With r²SCAN on HSE06 geometries, we obtain for Sr on Hf's site next to Ta on Hf's site in monoclinic HfO2 (space group P21/c) (charge 0, spin 1/2, about C1 symmetry, nucleus: Ta with 7 O at 1.86 to 2.23 Å, part of the defect, 3.87 Å from the atom with the most spin) (remark: transition-metal guests' couplings missed their lab check; the isotropic part lacks core polarization; in a test radical the isotropic part was over 25% off the all-electron value) a dipolar hyperfine coupling constant of ¹⁸¹Ta (T in A∥ = a_iso + 2T) of 0.11 MHz.

With hybrid DFT (HSE06), we obtain for Ta(Si) in 4H-silicon carbide (4H polytype, charge 0, spin 1/2, on the quasi-cubic site of Si, about C1 symmetry, nucleus: Ta with 5 C at 2.02 to 2.92 Å, part of the defect and with the most spin) (remark: transition-metal guests' couplings missed their lab check; not fully relaxed; the orbital term is left out, and may be large; the isotropic part lacks core polarization; in a test radical the isotropic part was over 25% off the all-electron value) a dipolar hyperfine coupling constant of ¹⁸¹Ta (T in A∥ = a_iso + 2T) of -46.7 MHz.

Calculations on the (Ta(Zr) + Cl(O)) complex in monoclinic zirconium dioxide (charge -1, spin 1/2, on the O site with 3 Zr at a mean 2.09 Å, about C1 symmetry, nucleus: Ta with 6 O at 2.09 to 2.32 Å and 1 Cl at 2.39 Å, part of the defect and with the most spin) with hybrid DFT (HSE06) (remark: transition-metal guests' couplings missed their lab check; this charge is never the stable one; the orbital term is left out, and may be large; the isotropic part lacks core polarization; in a test radical the isotropic part was over 25% off the all-electron value) yield a dipolar hyperfine coupling constant of ¹⁸¹Ta (T in A∥ = a_iso + 2T) of -52.2 MHz.

With hybrid DFT (HSE06), we obtain for interstitial Ta in zinc-blende GaAs (space group F-43m) (charge +1, spin 1, about C3v symmetry, nucleus: Ta with 4 Ga at 2.52 to 2.70 Å and 6 As at 2.83 to 2.89 Å, part of the defect and with the most spin) (remark: transition-metal guests' couplings missed their lab check; the orbital term is left out, and may be large; the isotropic part lacks core polarization; in a test radical the isotropic part was over 25% off the all-electron value) a dipolar hyperfine coupling constant of ¹⁸¹Ta (T in A∥ = a_iso + 2T) of -17.0 MHz.